Formula	System	Method	Remark	O 1s core-electron binding energy (CEBE) from the adsorbate-free substrate's vacuum level on a scale anchored to one measured line [eV]	O 1s CLS relative to the substrate component [eV]	O 1s XPS shift due to initial-state effects, measured from the substrate's own peak [eV]	Final-state contribution to the O 1s core-level shift relative to the substrate peak [eV]
hydroxylated monoclinic HfO2(-111), with 2.3 terminal OH and 2.3 bridging OH per nm²	surface O atom (bonded to 2 H and Hf; donating an H bond to O; 0.2 Å above the adsorbate-free surface's top heavy atom) beside intact adsorbed Mo(CO)6, coverage 0.76 per nm²	r2SCAN ΔSCF on r2SCAN+rVV10 geometries	its lab check passed, but had no case like this; a bond of the surface opens	539.54	4.34	2.32	2.02